{"compound": "N3 Nb4", "space_group": "I4/mmm, #139", "system": "on the lattice of Mo4N3", "method": "DFT-LDA", "electronic density of states near the Fermi level (within about 0.2 eV) [states/eV per atom]": 0.351}
{"compound": "Ge1 O4 Si1", "space_group": "Cmmm, #65", "system": "+3% uniaxial strain along [010], other dimensions held", "method": "DFT (PBEsol)", "mean distance to the closest neighbouring atom [angstrom]": 1.817, "d_min(Si–first shell) [angstrom]": 1.807, "largest Si–ligand distance in the first coordination shell [angstrom]": 1.812}
{"compound": "La1 O6 Sc2 Y1", "space_group": "Cm, #8", "method": "DFT-LDA", "me* [mₑ]": 1.33}
{"compound": "BaSrHf2O6", "space_group": "P4/mmm", "system": "+1.5% biaxial strain in the (110) plane", "method": "PET-OMAD-S (machine-learned potential)", "E(ε) − E(0) [meV/atom]": 6.146, "average in-plane stress (tensile positive) [GPa]": 4.564}
{"compound": "ScWSiGe", "space_group": "Pmc21", "method": "r2SCAN meta-GGA", "remark": "doubtful: it includes the strain energy of another functional's geometry", "formation energy [eV per atom]": -0.20}
{"compound": "F1 H2 La1", "space_group": "P6/mmm, #191", "method": "DFT (PBEsol)", "static relative permittivity": 14.0}
{"compound": "In1 N2 Sc1", "space_group": "P3m1, #156", "system": "at 6 GPa", "method": "DFT-LDA", "calculated lowest direct bandgap [eV]": 1.731}
{"compound": "Mg1 Se3 Te2 Zn4", "space_group": "R3m, #160", "method": "PBE+D4", "me* [mₑ]": 0.12}
{"compound": "rock salt calcium oxide", "experimental value": "static permittivity = 11.8 (ceramic, at 1 MHz)", "method": "DFT (PBEsol)", "static relative permittivity": 15.6}
{"compound": "Ag1 I3 K2", "space_group": "P-3m1, #164", "method": "DFT-LDA", "elastic modulus C13 [GPa]": 20.83, "elastic modulus C33 [GPa]": 33.44, "elastic modulus C44 [GPa]": 16.16, "νH": 0.345}
{"compound": "F6 Fe1 In1", "space_group": "P42nm, #102", "method": "PBE+U", "largest local magnetic moment (spin contribution) [μB]": 4.440}
{"compound": "Ca1 O4 Ru1 Sr1", "space_group": "I4mm, #107", "method": "r2SCAN meta-GGA", "calculated bandgap [eV]": 0.00}
{"compound": "S6 Se1 Zn7", "space_group": "Imm2, #44", "system": "-1.5% biaxial strain in the (001) plane", "method": "r2SCAN meta-GGA", "me* [mₑ]": 0.19}
{"compound": "InSbSeTe2", "space_group": "P21/m", "method": "PET-OMAD-S+D3(BJ) (machine-learned potential)", "formation energy [eV per atom]": -0.26}
{"compound": "magnesium metasilicate", "space_group": "R3c, #161", "system": "-2.4% biaxial strain in the (0001) plane", "method": "RPBE", "me* [mₑ]": 0.46}
{"compound": "defect chalcopyrite zinc thiogallate", "system": "-2% biaxial strain in the (001) plane", "method": "PET-OMAD-S+D3(BJ) (machine-learned potential)", "volume [Å³ per atom]": 19.1}